Calculated properties

Rb2PdI6 (Fm-3m), (111) surface, 19.1 Å film by LAK (remark: doubtful: it includes the strain energy of another functional's geometry) → surface energy per unit area 0.1 J/m^2
beta-cristobalite silica (I-42d, No. 122) by hybrid DFT (HSE06) → ρ_calc 2.147 g/cm³, mean distance to the closest neighbouring atom 1.609 Å, lattice parameter a 5.034 Å, unit-cell edge length c 7.334 Å, average distance between O and its 2 nearest neighbours 1.609 Å; vs lab value: a = 5.07, c = 7.17 Å (β-cristobalite); SiO2 (amorphous, fused quartz glass): density = 2.2 g/cm³ (293 K)
CrPd4 (I4/m, No. 87), (0 0 1) slab, 7.7-Å-thick slab by HSEsol (remark: not the ground state) → calculated energy gap 0.0 eV
Au4CdSb3 (Cmmm, No. 65) by DFT (r2SCAN) (remark: doubtful: the k-mesh, or the interpolation on it, may be too coarse) → lattice parameter a 7.923 Å, b 11.37 Å, unit-cell edge length c 4.062 Å
ordered Sc0.375In0.125Al0.5N (Pm, No. 6) by DD-RSH-CAM → calculated largest gap near E_F 4.434 eV, calculated energy gap between occupied and unoccupied states 4.434 eV
In6TeO12 (R-3, No. 148) by mBJ → absorption edge at α = 10 μm⁻¹ 4.641 eV, spectral reflectance at 589 nm 8.742 %, refractive index at 589 nm 1.840, optical constant k at λ = 589 nm 0.000, refractive index at 193 nm 1.975, optical constant k at λ = 193 nm 0.382
Nb5In2 (C2/m, No. 12) by DFT (PBEsol) → minimum optical phonon frequency ω_min at the Γ point (imaginary modes negative) 92.53 cm^-1
AuCu3 (P63/mmc), neutral Cu vacancy, 24-atom cell, Au-rich by hybrid DFT (HSE06) (remark: doubtful: it includes the strain energy of another functional's geometry) → energy of formation 0.6 eV
In3Se2S2 (C2/m, No. 12), (0 1 0) slab, 7.7-Å-thick slab by DFT (PBEsol) → ionization energy 5.7 eV
Zr2Cu2Zn (P4/mbm, No. 127), substitutional lithium on the zinc site, sublattice concentration 1/6 by DFT (PBEsol) → energy of substitution 1.0 eV
CuVO3 (Cm), (010) surface, 6.3 Å film by DFT-LDA (remark: doubtful: it includes the strain energy of another functional's geometry) → surface energy per unit area 1.0 J/m^2
Mg5Y (R32, No. 155), neutral magnesium-on-yttrium antisite, 24-atom cell, Mg-rich growth conditions by DFT-LDA (remark: doubtful: it includes the strain energy of another functional's geometry) → energy of formation 0.1 eV